Simulation summary

## HCHO adsorbed on Ru(0001) precovered with 0.6 cymene per nm², 1.59 nm² cell, cymene: p-cymene
optB88-vdW//rev-vdW-DF2 results
remark: the same calculation in rev-vdW-DF2 missed its lab check on clean surfaces; the clean surface's cell may differ in width
change in adsorbate binding energy from the clean surface (positive = weakened, negative = strengthened): -0.08 eV

## Mo(CH2CHCH2)Cp(CO)2 adsorbed on Mo(321) precovered with 1.8 CH2CHCH2 per nm², 1.67 nm² cell
r2SCAN+rVV10//rev-vdW-DF2 results
remark: the same calculation in rev-vdW-DF2 missed its lab check on clean surfaces; the layer rearranges into a higher form than its reference, and a lower one may exist; an adsorbate's ring lies on the surface, and has nearly left its metal; an adsorbed state may be short-lived; the search may have missed a lower arrangement of the layer
change in adsorbate binding energy from the clean surface (positive = weakened, negative = strengthened): 0.50 eV